{"formula": "surface reaction pentane-2,4-dionate(a) → CH3CCHC(CH3)O(a) + O(a) over Al/Ru-terminated RuAl(110)", "case": "acac: acetylacetonate", "xc": "harmonic transition-state theory on r2SCAN+rVV10//rev-vdW-DF2", "remark": "the same calculation in rev-vdW-DF2 missed its lab check on barriers; the slab's lower magnetic state isn't used", "log10(kf/s⁻¹) at 200 °C": 7.5, "log10(kf/s⁻¹) at 300 °C": 8.5, "log10(kf/s⁻¹) at 400 °C": 9.2, "300 °C reverse rate constant per site at unit coverages, log10(k/s⁻¹)": 1.2}
{"formula": "Hf(HF)(NH)F3* → Hf(NH)F3* + HF* on Hf/N-terminated HfN(100)", "xc": "harmonic transition-state theory on rev-vdW-DF2", "remark": "this method missed its lab check on barriers; freeing the products takes more than this barrier; a reactant or product has no intact minimum", "log10(kf/s⁻¹) at 200 °C": 8.8, "log10(kf/s⁻¹) at 300 °C": 9.6, "log10(kf/s⁻¹) at 400 °C": 10.1}
{"formula": "the reaction AlClI3* → AlClI2* + I* on Al/Cu-terminated η2-CuAl(001) (axes b < c < a)", "xc": "harmonic transition-state theory on rev-vdW-DF2", "remark": "this method missed its lab check on barriers", "log10(kf/s⁻¹) at 200 °C": 12.0, "log10(kf/s⁻¹) at 300 °C": 12.0, "log10(kf/s⁻¹) at 400 °C": 12.1, "300 °C reverse rate constant per site at unit coverages, log10(k/s⁻¹)": 10.3}
{"formula": "the reaction Sc(Me-amd)3* → Sc(Me-amd)2* + Me-amd* on Al/Sc-terminated Al3Sc(111) precovered with 6.9 H per nm²", "case": "2.03 nm² cell, Me-amd: N,N'-dimethylacetamidinate", "xc": "harmonic transition-state theory on RPBE//rev-vdW-DF2", "remark": "the layer rearranges into a higher form than its reference, and a lower one may exist; the search may have missed a lower arrangement of the layer; may be too fast, as any rise to the separated fragments isn't counted; the reactant is unbound in this method, so this means little", "log10(kf/s⁻¹) at 200 °C": 12.8, "log10(kf/s⁻¹) at 300 °C": 12.8, "log10(kf/s⁻¹) at 400 °C": 12.8}
{"formula": "the reaction Ni(tmeda)Cl2* → Ni(CH3N(CH3)CH2CHN(CH3)CH3)Cl2* + H* on Al/Ni-terminated NiAl(110) precovered with 21.9 Ni per nm²", "case": "1.64 nm² cell, tmeda: tetramethylethylenediamine", "xc": "harmonic transition-state theory on rev-vdW-DF2", "remark": "this method missed its lab check on clean surfaces' barriers; the program warned about an electronic state; an adsorbed state may be short-lived; the barrier may be too low, as DFT didn't follow the whole path; may be too fast, as any rise to the separated fragments isn't counted", "log10(kf/s⁻¹) at 200 °C": 1.7, "log10(kf/s⁻¹) at 300 °C": 3.7, "log10(kf/s⁻¹) at 400 °C": 5.1}
{"formula": "the reaction CH2CHCH* → CH2CH* + CH* on N/Ti-terminated TiN(100)", "xc": "harmonic transition-state theory on RPBE//rev-vdW-DF2", "log10(kf/s⁻¹) at 200 °C": -7.2, "log10(kf/s⁻¹) at 300 °C": -3.8, "log10(kf/s⁻¹) at 400 °C": -1.3, "300 °C reverse rate constant per site at unit coverages, log10(k/s⁻¹)": 6.6}
{"formula": "reaction HfCp2Cl2* + SiH3* → HfCp2Cl* + SiH3Cl* on Si-terminated HfSi(210) (axes b < c < a)", "xc": "harmonic transition-state theory on optB88-vdW//rev-vdW-DF2", "remark": "the same calculation in rev-vdW-DF2 missed its lab check on barriers; only an estimate, as no saddle converged", "log10 of the forward reaction rate per site in s⁻¹ at unit coverages and 200 °C": -0.9, "log10 of the forward reaction rate per site in s⁻¹ at unit coverages and 300 °C": 1.3, "log10 of the forward reaction rate per site in s⁻¹ at unit coverages and 400 °C": 2.9, "300 °C reverse rate constant per site at unit coverages, log10(k/s⁻¹)": 6.3}
{"formula": "surface reaction RuCl4(ads) + Al(ads) → RuCl3(ads) + AlCl(ads) on Ru(0001) bearing 13.8 preadsorbed Al per nm²", "case": "A = 1.02 nm²", "xc": "harmonic transition-state theory on r2SCAN+rVV10//rev-vdW-DF2", "remark": "the same calculation in rev-vdW-DF2 missed its lab check on clean surfaces' barriers; the surface itself rearranges; the barrier may be too low, as DFT didn't follow the whole path; may be too fast, as any rise to the separated fragments isn't counted", "log10 of the forward reaction rate per site in s⁻¹ at unit coverages and 200 °C": 2.7, "log10 of the forward reaction rate per site in s⁻¹ at unit coverages and 300 °C": 4.7, "log10 of the forward reaction rate per site in s⁻¹ at unit coverages and 400 °C": 6.0}
{"formula": "CHCHCCH(O)CH2CH2CCH* + O* → CHCHCCH(O)CH2CH2CC* + OH* on Rh(100)", "xc": "harmonic transition-state theory on r2SCAN+rVV10//rev-vdW-DF2", "remark": "the same calculation in rev-vdW-DF2 missed its lab check on barriers", "log10 of the forward reaction rate per site in s⁻¹ at unit coverages and 200 °C": 0.0, "log10 of the forward reaction rate per site in s⁻¹ at unit coverages and 300 °C": 2.3, "log10 of the forward reaction rate per site in s⁻¹ at unit coverages and 400 °C": 3.9, "300 °C reverse rate constant per site at unit coverages, log10(k/s⁻¹)": 1.4}
{"formula": "the reaction Mo(N(CH3)2)4* → Mo(N(CH3)2)3* + N(CH3)2* on Mo(110) precovered with 14.3 Zn per nm²", "case": "1.75 nm² cell", "xc": "harmonic transition-state theory on r2SCAN+rVV10//rev-vdW-DF2", "remark": "the same calculation in rev-vdW-DF2 missed its lab check on clean surfaces' barriers; DFT didn't follow the whole path; may be too fast, as any rise to the separated fragments isn't counted", "log10(kf/s⁻¹) at 200 °C": 5.8, "log10(kf/s⁻¹) at 300 °C": 6.3, "log10(kf/s⁻¹) at 400 °C": 6.7, "log10 of the fraction of gas-phase collisions with the surface that lead to reaction at 300 °C": -2.1}
{"formula": "reaction of adsorbed Ni(tmeda)Cl2 with adsorbed Al(CH3)2 to give adsorbed Ni(tmeda)Cl and adsorbed Al(CH3)2Cl on Al-terminated Ni2Al3(10-11)", "case": "tmeda: tetramethylethylenediamine", "xc": "harmonic transition-state theory on rev-vdW-DF2", "remark": "this method missed its lab check on barriers; a lower path, on which other bonds change too, may exist; a much lower path may exist", "log10 of the forward reaction rate per site in s⁻¹ at unit coverages and 200 °C": -1.2, "log10 of the forward reaction rate per site in s⁻¹ at unit coverages and 300 °C": 1.3, "log10 of the forward reaction rate per site in s⁻¹ at unit coverages and 400 °C": 3.0, "300 °C reverse rate constant per site at unit coverages, log10(k/s⁻¹)": -3.2}
{"formula": "SiH2(CH3)2* → SiH2CH3* + CH3* on Ni(111)", "xc": "harmonic transition-state theory on optB88-vdW//rev-vdW-DF2", "remark": "the same calculation in rev-vdW-DF2 missed its lab check on barriers; the path may rise further; it probably has a faster way to split; only an estimate, as no saddle converged; further bonds break past the saddle", "log10(kf/s⁻¹) at 200 °C": 11.6, "log10(kf/s⁻¹) at 300 °C": 11.7, "log10(kf/s⁻¹) at 400 °C": 11.7, "300 °C reverse rate constant per site at unit coverages, log10(k/s⁻¹)": 2.7, "log10 of the fraction of gas-phase collisions with the surface that lead to reaction at 300 °C": -0.3}
{"formula": "Ir(CH2CHCH2)(CO)3* dissociation into Ir(CO)3* and CH2CHCH2* on Ir(211) with 7.7 preadsorbed NH per nm²", "case": "A = 1.82 nm²", "xc": "harmonic transition-state theory on rev-vdW-DF2", "remark": "this method missed its lab check on clean surfaces' barriers; an adsorbed state may be short-lived; it may split as it lands; the barrier may be far too high, as the path may not begin at the reactant's lowest pose; may be too fast, as any rise to the separated fragments isn't counted", "log10(kf/s⁻¹) at 200 °C": 2.0, "log10(kf/s⁻¹) at 300 °C": 3.8, "log10(kf/s⁻¹) at 400 °C": 5.1}
{"formula": "ligand dissociation on Si/Ti-terminated Ti5Si3(0001) (*Ti(cyclo[CCHCHCHCH])Cl3 → *TiCl3 + *cyclo[CCHCHCHCH])", "xc": "harmonic transition-state theory on optB88-vdW//rev-vdW-DF2", "remark": "the same calculation in rev-vdW-DF2 missed its lab check on barriers; a bond is so stretched that an adsorbate may be little more than its pieces; the program warned about an electronic state", "log10(kf/s⁻¹) at 200 °C": 9.3, "log10(kf/s⁻¹) at 300 °C": 10.0, "log10(kf/s⁻¹) at 400 °C": 10.4}
{"formula": "decomposition of Si3H8* to SiH3SiH2* + SiH3* on t-MoSi2(112) with Si termination and a precoverage of 8.1 Cl/nm²", "case": "A = 1.24 nm²", "xc": "harmonic transition-state theory on RPBE//rev-vdW-DF2", "remark": "the surface itself rearranges; the layer has a lower arrangement that the search missed; the layer rearranges into a higher form than its reference, and a lower one may exist; may include a further rebuilding of the surface; DFT didn't follow the whole path; the reactant is unbound in this method, so this means little", "log10(kf/s⁻¹) at 200 °C": -28.1, "log10(kf/s⁻¹) at 300 °C": -21.1, "log10(kf/s⁻¹) at 400 °C": -16.3}
{"formula": "Pt(CH2CHCH2)2* + O* → Pt(CH2CHCH2)(CH2CHCH)* + OH* on Pt(111)", "xc": "harmonic transition-state theory on rev-vdW-DF2", "remark": "this method missed its lab check on barriers", "log10 of the forward reaction rate per site in s⁻¹ at unit coverages and 200 °C": 1.2, "log10 of the forward reaction rate per site in s⁻¹ at unit coverages and 300 °C": 3.4, "log10 of the forward reaction rate per site in s⁻¹ at unit coverages and 400 °C": 5.0, "300 °C reverse rate constant per site at unit coverages, log10(k/s⁻¹)": 2.8}
{"formula": "cleavage of SiH2I2* into SiHI2* and H* on CoSi(100) with Co/Si termination and 1.9 preadsorbed Cp per nm²", "case": "A = 1.56 nm²", "xc": "harmonic transition-state theory on r2SCAN+rVV10//rev-vdW-DF2", "remark": "the same calculation in rev-vdW-DF2 missed its lab check on clean surfaces' barriers; it may split as it lands; the slab's lower magnetic state isn't used", "log10(kf/s⁻¹) at 200 °C": 9.1, "log10(kf/s⁻¹) at 300 °C": 9.9, "log10(kf/s⁻¹) at 400 °C": 10.4}
{"formula": "reaction IrF6* + Al* → IrF5* + AlF* on Al/Ir-terminated IrAl(110) precovered with 3.9 Al per nm²", "case": "A = 1.02 nm²", "xc": "harmonic transition-state theory on RPBE//rev-vdW-DF2", "remark": "an adsorbed state may be short-lived; it may split as it lands; the saddle is mainly another motion than the bond's breaking; may be too fast, as any rise to the separated fragments isn't counted; further bonds break past the saddle", "log10 of the forward reaction rate per site in s⁻¹ at unit coverages and 200 °C": 9.0, "log10 of the forward reaction rate per site in s⁻¹ at unit coverages and 300 °C": 9.6, "log10 of the forward reaction rate per site in s⁻¹ at unit coverages and 400 °C": 10.1}
{"formula": "reaction Co(EtCp)2* → Co(EtCp)* + (EtCp)* on Si-terminated CoSi2(111) precovered with 4.7 I per nm²", "case": "A = 1.49 nm²", "xc": "harmonic transition-state theory on RPBE//rev-vdW-DF2", "remark": "includes a transfer of charge that depends on the cell, and is probably overstated; DFT didn't follow the whole path; may be too fast, as any rise to the separated fragments isn't counted", "log10(kf/s⁻¹) at 200 °C": -16.4, "log10(kf/s⁻¹) at 300 °C": -11.1, "log10(kf/s⁻¹) at 400 °C": -7.4}
{"formula": "reaction NH* + O* → OH* + N* on Al/Cu-terminated θ-CuAl2(101)", "xc": "harmonic transition-state theory on RPBE//rev-vdW-DF2", "log10 of the forward reaction rate per site in s⁻¹ at unit coverages and 200 °C": 0.5, "log10 of the forward reaction rate per site in s⁻¹ at unit coverages and 300 °C": 2.7, "log10 of the forward reaction rate per site in s⁻¹ at unit coverages and 400 °C": 4.3}
{"formula": "the reaction IrCl3* + H* → IrCl2* + HCl* on Si-terminated IrSi(011) (axes b < a < c) precovered with 12.7 H per nm²", "case": "1.57 nm² cell", "xc": "harmonic transition-state theory on RPBE//rev-vdW-DF2", "remark": "it may split as it lands; the layer rearranges into a higher form than its reference, and a lower one may exist; a lower path may have been missed; may be too fast, as any rise to the separated fragments isn't counted", "log10 of the forward reaction rate per site in s⁻¹ at unit coverages and 200 °C": 5.2, "log10 of the forward reaction rate per site in s⁻¹ at unit coverages and 300 °C": 6.7, "log10 of the forward reaction rate per site in s⁻¹ at unit coverages and 400 °C": 7.8}
{"formula": "reaction Ta((CH3)3CN)(HN(CH3)2)(N(CH3)2)2N* → Ta((CH3)3CN)(N(CH3)2)2N* + HN(CH3)2* on N-terminated ε-TaN(10-11)", "xc": "harmonic transition-state theory on optB88-vdW//rev-vdW-DF2", "remark": "the same calculation in rev-vdW-DF2 missed its lab check on barriers", "log10(kf/s⁻¹) at 200 °C": 9.6, "log10(kf/s⁻¹) at 300 °C": 10.3, "log10(kf/s⁻¹) at 400 °C": 10.8, "300 °C reverse rate constant per site at unit coverages, log10(k/s⁻¹)": -5.5}
{"formula": "the reaction SiI3OH* → SiI3* + OH* on Si-terminated Mo5Si3(110)", "xc": "harmonic transition-state theory on optB88-vdW//rev-vdW-DF2", "remark": "the same calculation in rev-vdW-DF2 missed its lab check on barriers; an adsorbed state has a lower form, perhaps behind a barrier; the path may rise further; only an estimate, as no saddle converged", "log10(kf/s⁻¹) at 200 °C": 10.6, "log10(kf/s⁻¹) at 300 °C": 11.0, "log10(kf/s⁻¹) at 400 °C": 11.3}
{"formula": "Co(tmeda)(C2H5)Cl* + H* → Co(tmeda)Cl* + C2H6* on Co(0001)", "case": "tmeda: tetramethylethylenediamine", "xc": "harmonic transition-state theory on optB88-vdW//rev-vdW-DF2", "remark": "the same calculation in rev-vdW-DF2 missed its lab check on barriers; the barrier may be far too high, as the path may not begin at the reactant's lowest pose; further bonds break past the saddle", "log10 of the forward reaction rate per site in s⁻¹ at unit coverages and 200 °C": -0.2, "log10 of the forward reaction rate per site in s⁻¹ at unit coverages and 300 °C": 1.9, "log10 of the forward reaction rate per site in s⁻¹ at unit coverages and 400 °C": 3.5}
{"formula": "surface Rh(CH2CHCH2)(CO)2 splitting into Rh(CH2CHCH2)(CO) and CO, all adsorbed, on Al/Rh-terminated RhAl(110) precovered with 4.0 C2H5 per nm²", "case": "A = 1.01 nm²", "xc": "harmonic transition-state theory on r2SCAN+rVV10//rev-vdW-DF2", "remark": "the same calculation in rev-vdW-DF2 missed its lab check on clean surfaces' barriers; the layer rearranges into a higher form than its reference, and a lower one may exist; may be too fast, as any rise to the separated fragments isn't counted", "log10(kf/s⁻¹) at 200 °C": 10.6, "log10(kf/s⁻¹) at 300 °C": 11.0, "log10(kf/s⁻¹) at 400 °C": 11.3}
{"formula": "reaction Rh(CH2CHCH2)(CO)2* → Rh(CH2CHCH2)(CO)* + CO* on Si-terminated MnP-type RhSi(011) (axes b < a < c) precovered with 20.2 Rh per nm²", "case": "A = 1.58 nm²", "xc": "harmonic transition-state theory on r2SCAN+rVV10//rev-vdW-DF2", "remark": "the same calculation in rev-vdW-DF2 missed its lab check on clean surfaces' barriers; an adsorbed state may be short-lived; it may split as it lands; the surface itself rearranges; may be too fast, as any rise to the separated fragments isn't counted", "log10(kf/s⁻¹) at 200 °C": 11.4, "log10(kf/s⁻¹) at 300 °C": 11.9, "log10(kf/s⁻¹) at 400 °C": 12.2}
{"formula": "reaction Ni(Me-amd)2* → Ni(CH3NC(CH3)NCH2)(Me-amd)* + H* on Ni/Si-terminated NiSi(010) (axes b < a < c)", "case": "Me-amd: N,N'-dimethylacetamidinate", "xc": "harmonic transition-state theory on rev-vdW-DF2", "remark": "this method missed its lab check on barriers; the surface itself rearranges; the barrier may be too low, as DFT didn't follow the whole path", "log10(kf/s⁻¹) at 200 °C": 3.6, "log10(kf/s⁻¹) at 300 °C": 5.3, "log10(kf/s⁻¹) at 400 °C": 6.5, "300 °C reverse rate constant per site at unit coverages, log10(k/s⁻¹)": 1.4, "log10 of the fraction of gas-phase collisions with the surface that lead to reaction at 300 °C": 0.0}
{"formula": "HI* → H* + I* on Si-terminated tetragonal WSi2(112) with 4.8 preadsorbed Cl atoms per nm²", "case": "A = 1.24 nm²", "xc": "harmonic transition-state theory on optB88-vdW//rev-vdW-DF2", "remark": "the same calculation in rev-vdW-DF2 missed its lab check on clean surfaces' barriers", "log10(kf/s⁻¹) at 200 °C": 8.8, "log10(kf/s⁻¹) at 300 °C": 9.4, "log10(kf/s⁻¹) at 400 °C": 9.8}